formula & symmetry & case & theory & remark & surface energy [J/m2] \\
\hline
D019 Ni$_3$Sn(0001) surface & - & film thickness 4.2 Å & PBEsol & - & 1.6 \\
NaCl-type LiI(110) surface & - & film thickness 8.5 Å & PBEsol & - & 0.2 \\
scheelite-type NaO$_4$I(001) surface & No. 88 & film thickness 11.7 Å & SCAN & doubtful: it includes the strain energy of another functional's geometry & 0.3 \\
orthorhombic ordered Ga$_{0.2}$Al$_{0.8}$As(100) surface & No. 44 & film thickness 4.0 Å & PBEsol & - & 0.7 \\
α-PbF2 & Pnma & (010) surface, 3.9 Å film & LAK & doubtful: it includes the strain energy of another functional's geometry & 0.3 \\
orthorhombic ordered LiTa$_{0.5}$Nb$_{0.5}$O$_3$(010) surface & No. 38 & film thickness 13.3 Å & LDA & doubtful: it includes the strain energy of another functional's geometry & 0.4 \\
tetragonal ordered HfTa$_{0.5}$Nb$_{0.5}$C$_2$(110) surface & No. 123 & film thickness 9.1 Å & PBE & - & 1.5 \\
IrPt4 & I4/m & (001) surface, 3.9 Å film & MACE-MPA-0 (machine-learned potential) & - & 2.0 \\
hexagonal ordered Ta$_{0.5}$Nb$_{1.5}$VN$_3$(10-10) surface & No. 189 & film thickness 8.7 Å & MS2 & doubtful: it includes the strain energy of another functional's geometry & 3.1 \\
cubic RhAl$_3$(111) surface & No. 221 & film thickness 4.4 Å & MACE-MPA-0 (machine-learned potential) & - & 0.9 \\
CoAuTl2Al2 & R-3m & (11-20) surface, 8.4 Å film & SevenNet-l3i5 (machine-learned potential) & - & 0.7 \\
NbWCN & P3m1 & (11-20) surface, 4.4 Å film & BLYP & doubtful: it includes the strain energy of another functional's geometry & 2.7 \\